Simulation summary

transition-state theory on rev-vdW-DF2//r2SCAN+rVV10 predicts that the reaction aniline → NHPh* + H* (by N-H scission, opening one of the surface's Si-O bonds) on SiOCH, modeled as methylated amorphous SiO2 with 2.8 Si-CH3 and 1.4 OH per nm² (1.45 nm² cell, gas at 10 Pa) (remark: this method missed its lab check on sticking probabilities; one patch of a glass that a learned potential made; the product can fall back, so it assumes a further step that takes 1 s; the slab may have a lower form) has a log10 of the net turnover frequency in s⁻¹ at 150 °C, neglecting competing reactions of -10.6, a log10 of the net turnover frequency in s⁻¹ at 250 °C, neglecting competing reactions of -11.2, a log10 of the net turnover frequency in s⁻¹ at 350 °C, neglecting competing reactions of -11.6 and a log10 of the net turnover frequency in s⁻¹ at 450 °C, neglecting competing reactions of -11.8.